Simulation summary

## orthorhombic InBr<sub>2</sub> in Pnna, (001)-oriented surface, 15.5 Å thick
MS1 results
electron affinity χ: 3.74 eV

## Al5PAsSb3 in Imm2, (010) surface, 8.4 Å film
r²SCAN+D3(BJ) results
electron affinity χ: 4.15 eV

## GaBr<sub>2</sub>, thin (001)-oriented layer, ≈10 Å thick, Br → Cl substitution at the outermost Br sites
rev-vdW-DF2 results
electron affinity χ: 3.99 eV

## rhombohedral ordered Mg<sub>0.25</sub>Hg<sub>0.75</sub>Se<sub>0.25</sub>Te<sub>0.75</sub> in R3m, (11-20)-oriented surface, 9.1 Å thick
hybrid DFT (HSE06) results
electron affinity χ: 4.03 eV

## rhombohedral Na<sub>2</sub>PtI<sub>6</sub> in R-3, nanosheet, 1-layer slab
r²SCAN+D3(BJ) results
electron affinity χ: 4.91 eV

## monoclinic TiGeO<sub>4</sub> in C2/m, (100)-oriented surface, 9.3 Å thick
DFT-LDA results
electron affinity χ: 4.36 eV

## ordered W<sub>0.4</sub>Mo<sub>0.6</sub>S<sub>0.4</sub>Se<sub>1.6</sub>, nanosheet
hybrid DFT (HSE06) results
electron affinity χ: 3.60 eV

## AgAlSe2 in R-3m, (10-10) surface, 6.4 Å film
TPSS results
electron affinity χ: 4.53 eV

## monoclinic VSiO<sub>3</sub> in C2/c, (001)-oriented surface, 7.4 Å thick
HSE03 results
remark: not the ground state
electron affinity χ: 4.25 eV

## monoclinic HPbOI in C2/m, nanosheet, 1-layer slab
rVV10 results
electron affinity χ: 3.34 eV

## rhombohedral PdNiF<sub>6</sub> in R-3, (11-20)-oriented surface, 7.4 Å thick
HISS results
electron affinity χ: 7.21 eV

## BeCd2SeTe2 in I-4m2, (100) surface, 4.2 Å film
MS0 results
electron affinity χ: 3.26 eV